ScCuSrS3 (space group Cmcm, #63); GLLB-SC; computed excess of the least direct gap over the band gap in GLLB-SC 0.21 eV
rubidium telluride (space group P6_3/mmc, #194); GLLB-SC; computed excess of the least direct gap over the band gap in GLLB-SC 0.00 eV
RhAsS (space group Pca2_1, #29); GLLB-SC; computed excess of the least direct gap over the band gap in GLLB-SC 0.45 eV
CsAsH2 (space group Amm2, #38); GLLB-SC; computed excess of the least direct gap over the band gap in GLLB-SC 0.25 eV